Simulation summary

crystal  case  method  Wiberg bond order from V to the ligand's sulfuryl O  Wiberg bond order from V to oxo  lowest Wiberg bond order from V to water  highest Wiberg bond order from V to water
uncharged aqueous species [VO(SO4)(H2O)4]  distorted octahedral, doublet, ligand bound by 1 sulfuryl O; ligand, in any protonation state: sulfate  ωB97M-V/SMD//B3LYP-D4 with no outer waters  0.49  2.11  0.17  0.37